{"formula": "NiPt2Pd3SiGe2", "sg": "Pm, #6", "xc": "MACE-MPA-0 (machine-learned potential)", "Hill-averaged shear modulus G_H [GPa]": 38.90, "polycrystalline Young's modulus (Hill) [GPa]": 108.1, "highest Gamma-point phonon wavenumber of the calculated cell [1/cm]": 346.6, "formation energy referenced to the Pm phases of Pd3Pt2NiGe3 and Pd3Pt2NiSi3 [meV/atom]": 3.195, "Poisson's ratio ν_H in the Hill approximation": 0.390, "polycrystalline P-wave velocity [km/s]": 4.275}
{"formula": "In2ScYN4", "sg": "Cm, #8", "xc": "SevenNet-0 (machine-learned potential)", "Hill-averaged shear modulus G_H [GPa]": 75.64, "polycrystalline Young's modulus (Hill) [GPa]": 195.4, "Poisson's ratio ν_H in the Hill approximation": 0.292, "polycrystalline P-wave velocity [km/s]": 6.229, "aggregate shear-wave velocity V_S [km/s]": 3.377, "Θ_D (elastic) [K]": 475.5}
{"formula": "Zn3CdMg2S3Se3", "sg": "P31m, #157", "xc": "PET-OMAD-S (machine-learned potential)", "Hill-averaged shear modulus G_H [GPa]": 21.50, "polycrystalline Young's modulus (Hill) [GPa]": 57.43, "highest Gamma-point phonon wavenumber of the calculated cell [1/cm]": 347.5, "formation energy referenced to the P3m1 phases of MgZnSSe and CdZnSSe [meV/atom]": -1.156}
{"formula": "BiNa2SbO6", "sg": "R3, #146", "xc": "DFT (PBE)", "Hill-averaged shear modulus G_H [GPa]": 29.89, "polycrystalline Young's modulus (Hill) [GPa]": 77.59, "highest Gamma-point phonon wavenumber of the calculated cell [1/cm]": 598.7, "formation energy referenced to the R-3 phases of NaSbO3 and NaBiO3 [meV/atom]": 2.562, "Poisson's ratio ν_H in the Hill approximation": 0.298, "polycrystalline P-wave velocity [km/s]": 4.360}
{"formula": "GeSi4C", "sg": "P3m1, #156", "xc": "PET-OMat-S (machine-learned potential)", "Hill-averaged shear modulus G_H [GPa]": 55.95, "polycrystalline Young's modulus (Hill) [GPa]": 139.9, "single-crystal elastic constant C11 [GPa]": 152.8, "single-crystal elastic constant C12 [GPa]": 51.71, "single-crystal elastic constant C13 [GPa]": 53.79, "single-crystal elastic constant C33 [GPa]": 228.6}
{"formula": "PbSiGe18", "sg": "Pm, #6", "xc": "PET-MAD-S 1.6 (machine-learned potential)", "Hill-averaged shear modulus G_H [GPa]": 34.05, "polycrystalline Young's modulus (Hill) [GPa]": 85.57, "highest Gamma-point phonon wavenumber of the calculated cell [1/cm]": 380.9, "formation energy referenced to the R3m phases of SiGe9 and PbGe9 [meV/atom]": -0.076, "Poisson's ratio ν_H in the Hill approximation": 0.257, "polycrystalline P-wave velocity [km/s]": 4.386}
{"formula": "Ba4HF3Cl4", "sg": "I-42m, #121", "xc": "PET-MAD-S 1.6 (machine-learned potential)", "Hill-averaged shear modulus G_H [GPa]": 18.55, "polycrystalline Young's modulus (Hill) [GPa]": 48.47, "highest Gamma-point phonon wavenumber of the calculated cell [1/cm]": 827.5, "formation energy referenced to the P4/nmm phases of BaFCl and BaHCl [meV/atom]": -3.232, "Poisson's ratio ν_H in the Hill approximation": 0.306, "polycrystalline P-wave velocity [km/s]": 3.877}
{"formula": "β-TiAl2O5", "sg": "Cmcm, #63", "measured": "Young's modulus = 18 GPa (300 to 1260 K, mean over range, likely microcracked ceramic), Poisson's ratio = 0.2", "xc": "SevenNet-0 (machine-learned potential)", "Hill-averaged shear modulus G_H [GPa]": 85.16, "polycrystalline Young's modulus (Hill) [GPa]": 220.5, "Poisson's ratio ν_H in the Hill approximation": 0.294, "polycrystalline P-wave velocity [km/s]": 9.005, "aggregate shear-wave velocity V_S [km/s]": 4.860, "Θ_D (elastic) [K]": 738.3}
{"formula": "HfNbC2", "sg": "P-6m2", "xc": "PET-MAD-S 1.6 (machine-learned potential)", "Hill-averaged shear modulus G_H [GPa]": 127.5, "polycrystalline Young's modulus (Hill) [GPa]": 322.4, "single-crystal elastic constant C11 [GPa]": 420.1, "single-crystal elastic constant C12 [GPa]": 124.3, "single-crystal elastic constant C13 [GPa]": 161.0, "single-crystal elastic constant C33 [GPa]": 324.0}
{"formula": "Nb3TaP4", "sg": "Pmm2, #25", "xc": "PET-OMat-S (machine-learned potential)", "Hill-averaged shear modulus G_H [GPa]": 120.7, "polycrystalline Young's modulus (Hill) [GPa]": 298.8, "highest Gamma-point phonon wavenumber of the calculated cell [1/cm]": 405.0, "Poisson's ratio ν_H in the Hill approximation": 0.238, "polycrystalline P-wave velocity [km/s]": 6.837, "aggregate shear-wave velocity V_S [km/s]": 4.010}
{"formula": "PbMgSeTe", "sg": "R3m, #160", "xc": "PET-MAD-S 1.6 (machine-learned potential)", "Hill-averaged shear modulus G_H [GPa]": 23.88, "polycrystalline Young's modulus (Hill) [GPa]": 61.15, "single-crystal elastic constant C11 [GPa]": 77.78, "single-crystal elastic constant C12 [GPa]": 31.91, "single-crystal elastic constant C13 [GPa]": 31.30, "single-crystal elastic constant C33 [GPa]": 73.40}
{"formula": "Al2SnO5", "sg": "Cmcm", "xc": "SevenNet-0 (machine-learned potential)", "Hill-averaged shear modulus G_H [GPa]": 73.26, "polycrystalline Young's modulus (Hill) [GPa]": 190.5, "highest Gamma-point phonon wavenumber of the calculated cell [1/cm]": 822.9, "Poisson's ratio ν_H in the Hill approximation": 0.300, "polycrystalline P-wave velocity [km/s]": 7.445, "aggregate shear-wave velocity V_S [km/s]": 3.978}
{"formula": "Cs3RbPt2Cl12", "sg": "P-4m2", "xc": "DFT (PBE)", "Hill-averaged shear modulus G_H [GPa]": 4.95, "polycrystalline Young's modulus (Hill) [GPa]": 12.58, "highest Gamma-point phonon wavenumber of the calculated cell [1/cm]": 317.9, "formation energy referenced to the Fm-3m phases of Cs2PtCl6 and Rb2PtCl6 [meV/atom]": 1.234, "Poisson's ratio ν_H in the Hill approximation": 0.271, "polycrystalline P-wave velocity [km/s]": 2.058}
{"formula": "Al4Ga2InScP8", "sg": "Pm, #6", "xc": "GFN1-xTB (tight binding)", "Hill-averaged shear modulus G_H [GPa]": 26.52, "polycrystalline Young's modulus (Hill) [GPa]": 70.47, "highest Gamma-point phonon wavenumber of the calculated cell [1/cm]": 449.3, "formation energy referenced to the Pm phases of InGaAl2P4 and ScGaAl2P4 [meV/atom]": -22.46, "Poisson's ratio ν_H in the Hill approximation": 0.329, "polycrystalline P-wave velocity [km/s]": 5.803}
{"formula": "VTiBe4", "sg": "F-43m, #216", "xc": "SevenNet-0 (machine-learned potential)", "Hill-averaged shear modulus G_H [GPa]": 55.31, "polycrystalline Young's modulus (Hill) [GPa]": 144.6, "single-crystal elastic constant C11 [GPa]": 201.7, "single-crystal elastic constant C12 [GPa]": 86.36, "single-crystal elastic constant C44 [GPa]": 53.78}
{"formula": "Ti2Hf2C3N", "sg": "R3m, #160", "xc": "PET-OMAD-S (machine-learned potential)", "Hill-averaged shear modulus G_H [GPa]": 169.5, "polycrystalline Young's modulus (Hill) [GPa]": 411.8, "single-crystal elastic constant C11 [GPa]": 460.6, "single-crystal elastic constant C12 [GPa]": 128.5, "single-crystal elastic constant C13 [GPa]": 136.8, "single-crystal elastic constant C33 [GPa]": 436.9}
{"formula": "Zn2PBr", "sg": "R3m", "xc": "PET-OMAD-S+D3(BJ) (machine-learned potential)", "Hill-averaged shear modulus G_H [GPa]": 17.75, "polycrystalline Young's modulus (Hill) [GPa]": 46.90, "single-crystal elastic constant C11 [GPa]": 106.8, "single-crystal elastic constant C12 [GPa]": 52.44, "single-crystal elastic constant C13 [GPa]": 14.62, "single-crystal elastic constant C33 [GPa]": 54.80}
{"formula": "NbTaLiNaO6", "sg": "R3, #146", "xc": "SevenNet-0 (machine-learned potential)", "Hill-averaged shear modulus G_H [GPa]": 31.23, "polycrystalline Young's modulus (Hill) [GPa]": 81.32, "single-crystal elastic constant C11 [GPa]": 171.1, "single-crystal elastic constant C12 [GPa]": 84.69, "single-crystal elastic constant C13 [GPa]": 24.36, "single-crystal elastic constant C33 [GPa]": 79.43}
{"formula": "HgCd3STe3", "sg": "P3m1, #156", "xc": "SevenNet-0 (machine-learned potential)", "Hill-averaged shear modulus G_H [GPa]": 8.84, "polycrystalline Young's modulus (Hill) [GPa]": 24.43, "single-crystal elastic constant C11 [GPa]": 45.26, "single-crystal elastic constant C12 [GPa]": 30.33, "single-crystal elastic constant C13 [GPa]": 26.77, "single-crystal elastic constant C33 [GPa]": 52.98}
{"formula": "Co2Fe5", "sg": "Fmmm, #69", "xc": "MACE-MPA-0 (machine-learned potential)", "Hill-averaged shear modulus G_H [GPa]": 94.90, "polycrystalline Young's modulus (Hill) [GPa]": 247.3, "Poisson's ratio ν_H in the Hill approximation": 0.303}
{"formula": "PdTiSi2", "sg": "Pmc2_1, #26", "xc": "MACE-MPA-0 (machine-learned potential)", "Hill-averaged shear modulus G_H [GPa]": 25.26, "polycrystalline Young's modulus (Hill) [GPa]": 67.93}
{"formula": "Mg2Cd2S2TeSe", "sg": "Pm", "xc": "PET-MAD-S 1.6+D3(BJ) (machine-learned potential)", "Hill-averaged shear modulus G_H [GPa]": 16.15, "polycrystalline Young's modulus (Hill) [GPa]": 43.77, "highest Gamma-point phonon wavenumber of the calculated cell [1/cm]": 363.2, "formation energy referenced to the Pm phases of Cd4S2TeSe and Mg4S2TeSe [meV/atom]": -0.444, "Poisson's ratio ν_H in the Hill approximation": 0.355, "polycrystalline P-wave velocity [km/s]": 4.124}
{"formula": "K4MgNi3F12", "sg": "Im-3m", "xc": "PET-OMat-S+D3(BJ) (machine-learned potential)", "remark": "not the ground state", "Hill-averaged shear modulus G_H [GPa]": 42.93, "polycrystalline Young's modulus (Hill) [GPa]": 108.8, "highest Gamma-point phonon wavenumber of the calculated cell [1/cm]": 507.2, "formation energy referenced to the Pm-3m phases of KNiF3 and KMgF3 [meV/atom]": -0.942, "Poisson's ratio ν_H in the Hill approximation": 0.268, "polycrystalline P-wave velocity [km/s]": 6.047}
{"formula": "Ga3InSb3As", "sg": "Amm2, #38", "xc": "PET-OMat-S (machine-learned potential)", "Hill-averaged shear modulus G_H [GPa]": 26.14, "polycrystalline Young's modulus (Hill) [GPa]": 65.56, "highest Gamma-point phonon wavenumber of the calculated cell [1/cm]": 217.9, "formation energy referenced to the Amm2 phases of InGa3Sb4 and InGa3As4 [meV/atom]": -2.481, "Poisson's ratio ν_H in the Hill approximation": 0.254, "empirical-model Hv [GPa]": 3.947}